Compound & System & Functional & Remark & Result \\
\hline
non-crystalline In–Ga–Zn oxide with [In]:[Ga]:[Zn] = 1:4:1 & Ga atom (neighbours O at 1.86, 1.90, 1.94 and 2.10 Å; H at 1.67 Å; nearest metal Ga at 2.99 Å; 1.67 Å from the defect) at an O vacancy holding two H (charge +2; as one H on metal and a hydroxyl; the missing O was bonded to 1 In and 2 Ga; nearest metals Ga at 1.6 Å, Ga at 2.0 Å, In at 2.6 Å, Ga at 3.2 Å and Ga at 3.3 Å) & r2SCAN ΔSCF & not checked against measurements; a learned potential made the glass; without the cell's charged background, about 0.2 eV higher per unit of positive charge & core-level Ga 2p binding-energy shift (relative to its element's mean in the defect-free film) -0.02 eV \\
non-crystalline InGaZnO$_4$ & Ga atom (neighbours O at 1.90, 1.90, 1.91 and 1.96 Å; H at 1.90 Å; nearest metal Ga at 3.10 Å; 1.9 Å from the defect) at an O vacancy holding one H (charge +1; as H on metal; the missing O was bonded to 1 In and 2 Ga; nearest metals Ga at 1.9 Å, Ga at 2.1 Å, In at 2.3 Å, Zn at 2.8 Å and Zn at 3.1 Å) & HSE06 ΔSCF on r2SCAN geometries & not checked against measurements; a learned potential made the glass; includes a lasting rearrangement of the glass; without the cell's charged background, about 0.2 eV higher per unit of positive charge & core-level Ga 2p binding-energy shift (relative to its element's mean in the defect-free film) 0.07 eV \\
non-crystalline In–Ga–Zn oxide with [In]:[Ga]:[Zn] = 1:2:1 & nearest metal to an H on metal at interstitial H (charge -1) & LAK ΔSCF on r2SCAN geometries & not checked against measurements; a learned potential made the glass; without the cell's charged background, about 0.2 eV higher per unit of positive charge; most sites include a lasting rearrangement of the glass; most sites probably have a lower form & core-level Ga 2p binding-energy shift (relative to its element's mean in the defect-free film, mean over 5 sites where that is Ga) -0.38 eV; core-level Ga 2p binding-energy shift (relative to its element's mean in the defect-free film, lowest of 5 sites where that is Ga) -0.61 eV; core-level Ga 2p binding-energy shift (relative to its element's mean in the defect-free film, highest of 5 sites where that is Ga) 0.17 eV; core-level Zn 2p binding-energy shift (relative to its element's mean in the defect-free film, mean over 8 sites where that is Zn) -0.05 eV; core-level Zn 2p binding-energy shift (relative to its element's mean in the defect-free film, lowest of 8 sites where that is Zn) -0.47 eV; core-level Zn 2p binding-energy shift (relative to its element's mean in the defect-free film, highest of 8 sites where that is Zn) 0.29 eV \\
non-crystalline Ga$_2$O$_3$ & Ga atom (neighbours O at 1.86, 1.93, 1.95, 1.96 and 2.00 Å; nearest metal Ga at 2.81 Å; 2.33 Å from the defect) at interstitial H (charge +1; as a hydroxyl; nearest metals Ga at 2.3 Å, Ga at 2.3 Å, Ga at 2.8 Å, Ga at 2.8 Å and Ga at 3.2 Å) & r2SCAN ΔSCF & not checked against measurements; a learned potential made the glass; without the cell's charged background, about 0.2 eV higher per unit of positive charge & core-level Ga 2p binding-energy shift (relative to its element's mean in the defect-free film) 0.54 eV \\
non-crystalline In–Ga–Zn oxide with [In]:[Ga]:[Zn] = 10:1:1 & Ga atom (neighbours O at 1.80, 1.87 and 1.90 Å; H at 1.59 Å; nearest metal In at 3.03 Å; 1.59 Å from the defect) at an O vacancy holding one H (charge -1; as H on metal; the missing O was bonded to 2 In and 1 Ga; nearest metals Ga at 2.0 Å, In at 2.7 Å, In at 3.0 Å, In at 3.1 Å and In at 3.4 Å) & HSE06 ΔSCF on r2SCAN geometries & not checked against measurements; a learned potential made the glass; it may ionize in a larger cell; metals trap two of the electrons, and in HSE06 such forms are almost never as stable as charge +1; includes a lasting rearrangement of the glass; without the cell's charged background, about 0.2 eV higher per unit of positive charge & core-level Ga 2p binding-energy shift (relative to its element's mean in the defect-free film) 0.08 eV \\
AsGa & Hf atom occupying a Ga lattice site, charge +1, atom: Ga with 4 As at 2.44 to 2.48 Å, 4.1 Å from the defect & HSE06 ΔSCF on r2SCAN geometries & such values missed their lab check, which had only other elements; one k-point can split like atoms by about 0.3 eV & core-level Ga 2p binding-energy shift (relative to the perfect crystal) 0.28 eV \\
amorphous Al2O3 on β-Ga2O3(-201) & Ga atom (bonded to 6 O at 1.94 to 2.08 Å; 7.0 Å into the β-Ga2O3 from the interface) in a stack & r2SCAN ΔSCF on HSE06 geometries & atoms' shifts narrowly missed their lab check; one small model of the interface; the glass has partly ordered & core-level Ga 2p binding-energy shift (relative to the mean line inside the β-Ga2O3) -0.07 eV \\
GaN & O atom occupying a N lattice site next to a F atom occupying a N lattice site, charge +1, atom: Ga with 2 N at 2.00 Å, 1 O at 2.11 Å, 1 F at 2.43 Å and 1 Ga at 2.70 Å, 2.1 Å from the defect & r2SCAN ΔSCF & such values missed their lab check, which had only other elements & core-level Ga 2p binding-energy shift (relative to the perfect crystal) 0.37 eV; initial-state part of the Ga 2p shift (relative to the perfect crystal) 0.64 eV; final-state (screening) part of the Ga 2p shift (relative to the perfect crystal) -0.27 eV \\
Si & Cu in an interstitial position next to a substitutional Ga atom, charge 0, atom: Ga with 4 Si at 2.33 to 2.45 Å and 1 Cu at 2.39 Å, part of the defect & PBEsol ΔSCF on r2SCAN geometries & such values missed their lab check, which had only other elements; one k-point can split like atoms by about 0.3 eV & core-level Ga 2p binding-energy shift (relative to Ga on Si's site at charge -1) 0.59 eV \\
amorphous ternary oxide containing gallium and zinc in a mole ratio of 1 to 2 & Ga atom (with a share of the trapped electrons; neighbours O at 1.83, 1.90 and 1.91 Å; nearest metal Ga at 2.46 Å; 1.74 Å from the defect) at an O vacancy holding one H (charge -1; as H on metal; the missing O was bonded to 2 Ga and 1 Zn; nearest metals Ga at 1.6 Å, Ga at 1.7 Å, Zn at 2.1 Å, Zn at 2.6 Å and Zn at 3.5 Å) & HSE06 ΔSCF on r2SCAN geometries & not checked against measurements; a learned potential made the glass; metals trap two of the electrons, and in HSE06 such forms are almost never as stable as charge +1; without the cell's charged background, about 0.2 eV higher per unit of positive charge & core-level Ga 2p binding-energy shift (relative to its element's mean in the defect-free film) -0.65 eV \\
a-HfO$_2$-coated a-InGaZnO$_4$ & Ga atom (bonded to 3 O at 1.87 to 1.94 Å and 1 In at 2.70 Å; 1.7 Å from the defect's centre; 6.8 Å into the amorphous InGaZnO4 from the interface) at an O vacancy (charge 0; 5.2 Å into the amorphous InGaZnO4 from the interface) in a stack & PBEsol ΔSCF on HSE06 geometries & atoms' shifts narrowly missed their lab check; one small model of the interface & core-level Ga 2p binding-energy shift (relative to the same atom without the defect) -0.37 eV; initial-state part of the Ga 2p shift (relative to the same atom without the defect) 0.27 eV; final-state (screening) part of the Ga 2p shift (relative to the same atom without the defect) -0.64 eV \\
amorphous Ga-Zn oxide (Ga:Zn = 1:5) & Ga atom (neighbours O at 1.83, 1.83, 1.99 and 2.21 Å; H at 1.60 Å; nearest metal Zn at 2.91 Å; 1.6 Å from the defect) at an O vacancy holding one H (charge -1; as H on metal; the missing O was bonded to 2 Ga and 1 Zn; nearest metals Ga at 1.7 Å, Zn at 1.8 Å, Ga at 2.5 Å, Zn at 3.1 Å and Zn at 3.3 Å) & r2SCAN ΔSCF & not checked against measurements; a learned potential made the glass; metals trap two of the electrons, and in HSE06 such forms are almost never as stable as charge +1; without the cell's charged background, about 0.2 eV higher per unit of positive charge & core-level Ga 2p binding-energy shift (relative to its element's mean in the defect-free film) -0.20 eV \\